Simulation summary

- Ca2GeO4 (11-21) (P-3m1): r²SCAN surface energy σ 1.14 J/m²
- SrV2O5 (031) (Pmmn): r²SCAN surface energy σ 0.99 J/m²
- MgAl2SnAs4 (102) (I-42m): r²SCAN+rVV10 ionisation energy 5.43 eV
- Li5Sn2 (10-17) (R-3m): r²SCAN+rVV10 (remark: perhaps lowered by a distortion) surface energy σ 0.72 J/m²
- Hf4RhHg (P4/mmm), (001) surface: r²SCAN surface energy σ 1.46 J/m²
- Rb2Ce2S5 (Cmce): r²SCAN+rVV10 magnetic moment per atom 0.00 μ_B/atom
- sinoite (Si2ON2): r²SCAN κL along a at 300 K (BTE, r2SCAN) 76.42 W m⁻¹ K⁻¹, r2SCAN lattice thermal conductivity κL in the b direction at 300 K from the phonon Boltzmann equation 97.27 W m⁻¹ K⁻¹, c-axis lattice thermal conductivity at 300 K from the Boltzmann transport equation with r2SCAN 99.05 W m⁻¹ K⁻¹, phonon MFP at 50% of cumulative κL at 300 K from the Boltzmann transport equation with r2SCAN 215.5 nm, directionally averaged lattice thermal conductivity κl at 300 K for a monoisotopic composition (Peierls–Boltzmann equation, r2SCAN) 92.39 W m⁻¹ K⁻¹, Γ_4ph/Γ_total of heat-carrying phonons at 300 K (r2SCAN, BTE) 5.6 %
- TbCoSi3 (I4mm): r²SCAN G 79 GPa, Young's modulus E 197 GPa